DFT results

cubic Ir2ZnIn [Fm-3m]
functional: r2SCAN
interband ε2 (0.5 eV): 20
interband ε2 (0.75 eV): 14
interband ε2 (1 eV): 11
interband ε2 (1.25 eV): 11
interband ε2 (1.5 eV): 14
interband ε2 (2 eV): 15

tetragonal MgTi2FeIr2Al2 [P-4m2]
functional: r2SCAN
nearest neighbours (Ti–Fe): 2.60 Å
nearest neighbours (Ti–Ir): 2.60 Å
nearest neighbours (Fe–Al): 2.61 Å
nearest neighbours (Ir–Al): 2.61 Å
nearest neighbours (Mg–Al): 2.70 Å

tetragonal Ta5Mo4Pd [P4/mmm]
functional: r2SCAN
field gradient Vzz (Pd): -5.48 ×10²¹ V/m²
field gradient's asymmetry (Pd): 0.00
quadrupole coupling size (Pd): 87.5 MHz
highest NQR line (Pd): 26.2 MHz

quasi-skutterudite Sr3Ir4Sn13
functional: r2SCAN
states at the Fermi level: 0.50 per eV per atom